ωB97X-D3(BJ) gives gaseous TiFCl3⁺ (doublet, cation of: trichlorofluorotitanium) a ∠(Cl–Ti–F)_max of 117 degrees.